DFT results

r2SCAN+U predicts that triclinic FeMn₅O₂₄P₆ [P1] has a C45 of 1.1 GPa, a C46 of 14.1 GPa and a C56 of -7.6 GPa.